Simulation summary

r²SCAN run on Mg8ZnN6 [P63/mcm] finished: field gradient Vzz (Zn) = 20.4 ×10²¹ V/m², field gradient's asymmetry (Zn) = 0.00, quadrupole coupling size (Zn) = 60.1 MHz, highest NQR line (Zn) = 18.0 MHz
r²SCAN shifted to the HSE06 gap + SOC run on Sr6Bi2AsN [P21/c] finished: computed onset above band gap = 0.00 eV, onset of direct absorption at 10 per μm = 1.91 eV, direct absorption at 589 nm = 16 per μm, efficiency of an ideal solar cell 0.5 μm thick by direct absorption = 23.8 %
r²SCAN+U run on Y2FeO5 [Pnma] finished: net magnetic moment = 0.5 μB per atom
r²SCAN+U run on Li2CdPuCl8 [P2/m] finished: field gradient Vzz (Li) = 0.081 ×10²¹ V/m², field gradient's asymmetry (Li) = 0.38, quadrupole coupling size (Li) = 0.078 MHz, highest NQR line (Li) = 0.040 MHz, field gradient Vzz (Cd) = -11.0 ×10²¹ V/m², field gradient's asymmetry (Cd) = 0.24